compound, symmetry, system, theory, result
Cu2IrAl3, P4/mmm, -, GGA-PBEsol, volume 13 Å³ per atom
ZrCo5, F-43m, -3.6% strain applied along the [111] axis, r²SCAN, total magnetic moment per atom 1.2 μB per atom